Crystal  Space group  Functional  Result
Lu$_{3}$O$_{2}$F$_{5}$  Pnma  DFT-r2SCAN  effective hole mass parallel to a 0.94 m0
CaHfCu2  P4/mmm  DFT-r2SCAN  reflectance at a wavelength of 450 nm 35 %; reflectance at a wavelength of 550 nm 53 %; reflectance at a wavelength of 633 nm 48 %; reflectance at a wavelength of 650 nm 48 %
Mg2Au6Ga  P42/mnm  DFT-r2SCAN  ħω_p 5.75 eV; √⟨v_F²⟩ 9.74 ×10⁵ m/s; ρ$_{0}$ × λ 15.3 ×10⁻¹⁶ Ω m²; lowest Drude plasma frequency 5.24 eV; max. plasma freq. 6.66 eV; ρ × λ (best axis) 12.0 ×10⁻¹⁶ Ω m²
Mg3Ge2  P43212  DFT-r2SCAN  reflectance at a wavelength of 450 nm 65 %; reflectance at a wavelength of 550 nm 64 %; reflectance at a wavelength of 633 nm 63 %; reflectance at a wavelength of 650 nm 63 %